Calculated properties

ScMgCo [I4mm] by r2SCAN meta-GGA -> nearest-neighbour bond length d(Sc–Co) 2.64 Å, nearest-neighbour bond length d(Mg–Co) 2.73 Å
Nb4GeC3 [#194] by r2SCAN meta-GGA -> nearest-neighbour bond length d(Nb–C) 2.17 Å, nearest-neighbour bond length d(Nb–Ge) 2.78 Å
CrNi2Pd6 [#12] by r2SCAN meta-GGA -> nearest-neighbour bond length d(Cr–Pd) 2.58 Å, nearest-neighbour bond length d(Ni–Pd) 2.63 Å
Rb2Li2PaTe4 [#12] by r²SCAN+rVV10 -> nearest-neighbour bond length d(Li–Te) 2.75 Å, nearest-neighbour bond length d(Pa–Te) 3.09 Å, nearest-neighbour bond length d(Rb–Te) 3.69 Å
Na2MgHf2Te6 [#12] by r²SCAN+rVV10 -> nearest-neighbour bond length d(Hf–Te) 2.89 Å, nearest-neighbour bond length d(Mg–Te) 2.96 Å, nearest-neighbour bond length d(Na–Te) 3.15 Å
Sr4CaB3N6 [#229] by r2SCAN meta-GGA -> nearest-neighbour bond length d(B–N) 1.35 Å, nearest-neighbour bond length d(Ca–N) 2.45 Å, nearest-neighbour bond length d(Sr–N) 2.74 Å
K2TlCrCl8 [#10] by r²SCAN+U+rVV10 -> nearest-neighbour bond length d(Cr–Cl) 2.32 Å, nearest-neighbour bond length d(Tl–Cl) 2.47 Å, nearest-neighbour bond length d(K–Cl) 3.01 Å
TiIrCu [Cmcm] by r2SCAN meta-GGA -> shortest Cu–Cu bond length 2.43 Å, nearest-neighbour bond length d(Ir–Cu) 2.58 Å, nearest-neighbour bond length d(Ti–Ir) 2.59 Å
Rb3ScNp2Te6 [#12] by r²SCAN+rVV10 -> nearest-neighbour bond length d(Sc–Te) 2.99 Å, nearest-neighbour bond length d(Np–Te) 3.16 Å, nearest-neighbour bond length d(Rb–Te) 3.58 Å
La3Co3In [#63] by r2SCAN meta-GGA -> shortest Co–Co bond length 2.25 Å, nearest-neighbour bond length d(Co–In) 2.79 Å, nearest-neighbour bond length d(La–Co) 2.96 Å
YbFeNiGe2 [#119] by r2SCAN meta-GGA -> nearest-neighbour bond length d(Fe–Ge) 2.37 Å, nearest-neighbour bond length d(Ni–Ge) 2.37 Å, nearest-neighbour bond length d(Yb–Ge) 3.11 Å
Pd8PTe2 [C2/m] by r2SCAN meta-GGA -> nearest-neighbour bond length d(Pd–P) 2.31 Å, nearest-neighbour bond length d(Pd–Te) 2.69 Å